[scalar-relativistic r2SCAN] cobalt–technetium neutral-atom pair in isolation, lowest-energy electronic state found: highest occupied molecular orbital energy at a separation of 1.2 Å = -3.31 eV, highest occupied molecular orbital energy at a separation of 1.3 Å = -3.32 eV, highest occupied molecular orbital energy at a separation of 1.4 Å = -3.35 eV, highest occupied molecular orbital energy at a separation of 1.5 Å = -3.72 eV, highest occupied molecular orbital energy at a separation of 1.6 Å = -3.83 eV, highest occupied molecular orbital energy at a separation of 1.8 Å = -4.17 eV
[LDA] 8-layer stack of H-MoTe2 in AbA BcB CaC AbA BcB CaC AbA BcB stacking, registry given bottom first, anions in caps (remark: not checked against measurements; the LDA lacks long-range dispersion): layer-layer binding energy per vdW interface = 13.66 meV/Å^2
[HSE06 on r2SCAN geometries] In-Ga-Zn oxide (amorphous, 1:3:2 metal atomic ratio), O atom (bonded to 1 Ga and 2 Zn; 3.82 Å from the defect) at an O vacancy holding one H (charge +1; as H on metal; the missing O was bonded to 1 In, 1 Ga and 2 Zn; nearest metals Ga at 1.7 Å, Zn at 2.1 Å, Zn at 2.3 Å, In at 2.8 Å and Ga at 3.5 Å) (remark: such values missed their lab check; a learned potential made the glass): ¹⁷O QCC (C_Q) = 5.24 MHz
[B3LYP-D4/C-PCM] Si–Ge bond cleavage in SiH(GeH3)(SiH3)-GeH3 (a cluster model of SiGe) by F⁻ in aqueous solution, 3 extra explicit H2O, [etchant] = 1 M, associative pathway (remark: this method missed its lab check; ωB97M-V's barriers for Ge and SiGe are far above those from measured etch rates): Gibbs energy change at 25 °C on going from the structure at the foot of the ωB97M-V barrier to the one at its top = 115.0 kJ mol⁻¹
[CCSD(T)//ωB97X-D3(BJ)] dissociative attachment process e + ZnHF → F + ZnH⁻ in the gas phase (remark: not checked against measurements): reaction threshold energy from thermochemistry at 0 K = 4.74 eV
[PBE0-D3(BJ)//ωB97X-D3(BJ)] gas-phase dissociative ionization e⁻ + Cu(acac)(N2) → Cu(acac)⁺ + N2 + 2 e⁻, acac: acetylacetonato (remark: not checked against measurements; the double hybrid and the other functionals disagree): reaction threshold energy from thermochemistry at 0 K = 8.31 eV
[HISS] interstitial Cl in amorphous In-Zn oxide (In:Zn = 2:1), at a site where it rests at charge -1 as a chloride ion, with Cl bonded to Zn at 2.21 Å, In at 2.80 Å, Fermi level at the conduction band minimum, against ½Cl2 (remark: a learned potential made the glass; not checked against measurements; one site in one model; includes a lasting rearrangement of the glass): formation energy at charge -1 = -1.09 eV
[LDA] zinc blende GaN with Zn on 2.08% of the cation sites and O on 2.08% of the anion sites, stress-free, one quasi-random Ga47ZnN47O cell (remark: not checked against measurements): a-axis lattice constant = 4.458 Å